Calculated properties

compound & method & Si 2p shift of the left atom [eV] & Si 2p shift of the right atom [eV] \\
\hline
H–Si–Si(O)(O)–OCH₃ surface dimer under −0.5% strain & Quantum ESPRESSO (PBE, equivalent core) & 0.44 & 3.03 \\
F–Si–Si–H dimers at +2% strain & r2SCAN ΔSCF with a full core hole & 0.99 & 0.12 \\